DFT results

Hg2ZnTeS2 (Imm2), (100) surface, 6.4 Å film; hybrid DFT (HSE06); E$_{vac}$ − E$_{CBM}$ 4.0 eV
In2 Se1 Te1 (R3m, #160), atomically thin sheet, 3-layer-thick film; HSE06@PBE (remark: doubtful); E$_{vac}$ − E$_{CBM}$ 4.1 eV
2H-CuGaO$_{2}$, (11-20) face, 7.6 Å thick film; hybrid DFT (HSE06); E$_{vac}$ − E$_{CBM}$ 3.7 eV
I1 Li1 O4 (I4$_{1}$/a, #88), atomically thin sheet, layer count 1; PBE0@PBE; E$_{vac}$ − E$_{CBM}$ 4.8 eV
Mo1 Se1 Te1 (P6$_{3}$mc, #186), atomically thin sheet, 2-layer-thick film; DFT (PBE) (remark: doubtful); E$_{vac}$ − E$_{CBM}$ 3.4 eV
Al1 Cu3 In2 O6 (C2/m, #12), (100) face, 21.4 Å thick film; DFT (PBE); E$_{vac}$ − E$_{CBM}$ 5.5 eV
orthorhombic PdS$_{2}$, atomically thin sheet, 2-layer-thick film; DFT (LDA); E$_{vac}$ − E$_{CBM}$ 4.9 eV
HfNCl (Pmmn), sheet, 1 layer; optB88-vdW; E$_{vac}$ − E$_{CBM}$ 4.1 eV
Cd3 S1 Se3 Zn1 (Cm, #8), (010) face, 4.2 Å thick film; DFT (PBEsol); E$_{vac}$ − E$_{CBM}$ 3.7 eV
Cd1 Te2 Zn1 (I-42d, #122), (110) face, 11.1 Å thick film; MS2; E$_{vac}$ − E$_{CBM}$ 3.6 eV
Ge3 Si1 Sn2 (P3m1, #156), (11-20) face, H-terminated 4.2 Å slab; DFT (LDA); E$_{vac}$ − E$_{CBM}$ 3.0 eV
In1 N4 Sc3 (P4/mmm, #123), (110) face, 9.1 Å thick film; HSE06+D3(BJ)-ATM; E$_{vac}$ − E$_{CBM}$ 2.4 eV